Simulation summary

- HfVCl6 (P-31c): Boltzmann equation in r²SCAN+U+rVV10 (remark: without scattering by spins) lattice thermal conductivity along the least conductive direction at 300 K (BTE, r2SCAN+U) 0.75 W/(m K), κ_L,max/κ_L,min (300 K, r2SCAN+U+vdW) 4.09, r2SCAN+U BTE lattice thermal conductivity κ_lat at 300 K, averaged over x, y and z 2.29 W/(m K)